Calculated properties

Crystal  Space group  Functional  Remark  E<sub>form</sub> [eV per atom]  experiment
NiPt<sub>2</sub>Pd  P4/mmm  PET-OMat-S (machine-learned potential)  -  -0.09  -
Mg5Ag3  Cmmm  PBEsol  -  -0.18  -
TaAuZn4  P6/mmm  SevenNet-0 (machine-learned potential)  -  -0.13  -
FeB-type HfSi  -  LDA  doubtful: it includes the strain energy of another functional's geometry  -0.89  formation enthalpy = -34 kcal/mol (298 K, listed as formation energy)
Ca5MgSe6  Cm  rMS-RPBEl  doubtful: it includes the strain energy of another functional's geometry  -1.67  -
Ca<sub>3</sub>Ga<sub>2</sub>As<sub>4</sub>  C2/c  HSE06  -  -0.97  -
Ba<sub>3</sub>Sr  Cmmm  LDA  -  0.00  -
TaPd2Zn  P4/mmm  PBEsol  -  -0.47  -